First-principles data

compound  symmetry  theory  remark  result
La<sub>3</sub>Cu<sub>3</sub>Bi<sub>2</sub>Sb<sub>2</sub>  I2<sub>1</sub>3, no. 199  DFT-r2SCAN  with spin-orbit coupling  energy relative to the most stable decomposition products 31 meV per atom
Ba<sub>4</sub>PbBi<sub>2</sub>SnO<sub>12</sub>  R-3, no. 148  DFT-r2SCAN  -  energy relative to the most stable decomposition products 18 meV per atom; density of states at the Fermi energy 0.11 per eV per atom
RhCdBi  F-43m, no. 216  r2SCAN+rVV10  with spin-orbit coupling  energy relative to the most stable decomposition products 105 meV per atom
NaPtGa<sub>2</sub>Al<sub>4</sub>  P4/mmm, no. 123  DFT-r2SCAN  -  energy relative to the most stable decomposition products 0 meV per atom; density of states at the Fermi energy 0.29 per eV per atom
MgGe<sub>2</sub>B<sub>12</sub>  Pnma, no. 62  r2SCAN+rVV10  -  energy relative to the most stable decomposition products 0 meV per atom
BiScO<sub>3</sub> (bismuth scandium oxide)  R3c, no. 161  DFT-r2SCAN  with spin-orbit coupling  energy relative to the most stable decomposition products 33 meV per atom
ReMnB<sub>2</sub>  Pmc2<sub>1</sub>, no. 26  DFT-r2SCAN  with spin-orbit coupling  energy relative to the most stable decomposition products 44 meV per atom
Pt<sub>3</sub>B<sub>2</sub>  R-3c, no. 167  DFT-r2SCAN  -  energy relative to the most stable decomposition products 10 meV per atom; density of states at the Fermi energy 0.13 per eV per atom